DFT results

Li2ReCl6 [R-3], sheet, 1 layer by HSE06@PBE => largest on-site spin moment 2.206 Bohr magnetons